{"formula": "ScWN3 (scandium tungsten nitride)", "sg": "R3c, no. 161", "xc": "PET-OMat-S (machine-learned potential)", "remark": "doubtful: the cell is unstable against strain in DFT", "bulk modulus B [GPa]": 192}
{"formula": "VSi4C5", "sg": "R3m", "xc": "MACE-MPA-0 (machine-learned potential)", "bulk modulus B [GPa]": 200}
{"formula": "V-Mn-Ir compound V4MnIr5", "sg": "P4/mmm, no. 123", "xc": "GGA-PBEsol", "net spin moment [μB per atom]": 0.09}
{"formula": "Ni4InSn2Sb (nickel indium tin antimonide)", "sg": "I4/mmm, no. 139", "xc": "GGA-PBEsol", "density [g/cm³]": 8.477, "average nearest-neighbor distance ⟨d_NN⟩ [Å]": 2.580, "lattice parameter a [Å]": 5.174, "lattice parameter c [Å]": 10.37, "⟨d_NN⟩ (Ni site, 6-fold coordination) [Å]": 2.589}
{"formula": "C6H6S6", "sg": "P2_1/c, no. 14", "case": "at a pressure of 3 GPa", "xc": "r2SCAN meta-GGA", "effective mass of electrons [m_e]": 1.35}
{"formula": "C4H12Br4FeP", "sg": "F-43m", "xc": "SevenNet-l3i5+D3(BJ) (machine-learned potential)", "lowest zone-centre optic mode frequency (negative when imaginary) [cm^-1]": 38.86}
{"formula": "C8H26B2N4", "sg": "P-1", "xc": "HISS", "calculated min. direct gap [eV]": 6.170}
{"formula": "Li3GaN2 (lithium gallium nitride)", "sg": "Ia-3, no. 206", "case": "-2% biaxial strain parallel to (110)", "xc": "r2SCAN meta-GGA", "effective mass of electrons [m_e]": 0.37}
{"formula": "Pb3Mg2S5 (lead magnesium sulfide)", "sg": "I4/mmm, no. 139", "xc": "MACE-MPA-0 (machine-learned potential)", "lowest zone-centre optic mode frequency (negative when imaginary) [cm^-1]": -140.1}
{"formula": "Y4SnSiS2", "sg": "I-4m2, no. 119", "xc": "r2SCAN meta-GGA", "DOS within ~0.2 eV of E_F [states/eV per atom]": 0.172}
{"formula": "Mn-Ta-Nb compound MnTaNb", "sg": "P3m1, no. 156", "xc": "GGA-PBEsol", "DOS within ~0.2 eV of E_F [states/eV per atom]": 0.737, "⟨v_F⟩ [10⁵ m/s]": 4.439, "Hill shear modulus [GPa]": 77.13, "E_VRH [GPa]": 206.8, "elastic stiffness coefficient c11 [GPa]": 318.4, "elastic stiffness coefficient c12 [GPa]": 183.4}
{"formula": "Ga4AlAsN6", "sg": "R3, no. 146", "xc": "GGA-PBEsol", "total (electronic + ionic) dielectric constant": 19.8}
{"formula": "Ir4Al5", "sg": "P-1", "xc": "DFT-LDA", "DOS within ~0.2 eV of E_F [states/eV per atom]": 0.225}
{"formula": "ZrSn2O6 (zirconium tin oxide)", "sg": "P-31m, no. 162", "xc": "GW (G0W0@HSE06)", "calculated min. direct gap [eV]": 5.602}
{"formula": "CaCuP (calcium copper phosphide)", "sg": "Amm2, no. 38", "xc": "HSE06 hybrid DFT", "enthalpy of formation [eV atom⁻¹]": -0.91}
{"formula": "GaSe3", "sg": "Cmcm", "xc": "rev-vdW-DF2", "DOS within ~0.2 eV of E_F [states/eV per atom]": 0.405}